Computed values

free-standing (100) slab of polar orthorhombic (Pca21) HfO2 with 6 cation layers, polar c direction, ε∥ = -1.5% (biaxial), both faces bare
functional: one-shot HSE06 on r2SCAN+rVV10 orbitals and geometries
remark: not checked against measurements
surface energy (mean of both faces, relative to the equally strained crystal): 1.5 J/m2
energy relative to the bulk monoclinic (P21/c) phase without strain: 490.5 meV per cation
energy of the equally strained crystal that it was cut from relative to the bulk monoclinic (P21/c) phase without strain: 97.0 meV per cation

freestanding (001)-oriented tetragonal Hf0.5Zr0.5O2 (P42/nmc) thin film with a thickness of 6 cation layers, indexed using lattice parameters 3.6, 3.6 and 5.2 Å, Hf planes alternating with Zr planes, 1 O-to-NH exchange(s) per 26 Å² on each of the two surfaces
functional: LDA on r2SCAN+rVV10 geometries
remark: not checked against measurements
surface energy (mean of both faces, relative to the crystal and free NH3 and H2O at 0 K): 2.3 J/m2
energy relative to the bulk monoclinic (P21/c) phase and free NH3 and H2O at 0 K: 695.3 meV per cation
energy of the crystal that it was cut from relative to the bulk monoclinic (P21/c) phase: 84.5 meV per cation
energy change from the bare film (per O replaced by NH, taking up NH3 and giving off H2O, negative if favorable): 0.939 eV